{"formula": "U₂S₃OCl₄", "sg": "R3m, No. 160", "xc": "r2SCAN+D3(BJ)", "remark": "doubtful: the cell and its end members may not have kept one structure", "mixing energy relative to UO₂Cl₂ and US₂Cl₂ in the R3̄m structure [meV per atom]": 9.346}